Computed values

C at the (10-11)[1-210] symmetric tilt grain boundary in hcp Ru, interstitial, 7.6 solute atoms per nm²; r²SCAN (remark: the solute changed the boundary's structure); closest C-Ru approach: 1.93 Å; Bader partial charge on the C solute: -0.74 e; normal expansion relative to the clean grain boundary: 0.40 Å